Computed values

Within r2SCAN, In6Ba in I4/mmm (slab: large) is found to have an adsorption energy of H by r2SCAN of 0.17 eV.
Mo2Te3Se in P6_3/mmc was studied in r2SCAN+rVV10, where its net moment equals 0.0 μB per atom.